First-principles data

- triclinic Y4Ni4H (#1), no spin: DFT (r2SCAN) energy of formation -0.39 eV/atom
- HoNi4Sb2 (P42/mnm): DFT (r2SCAN) energy of formation -0.41 eV/atom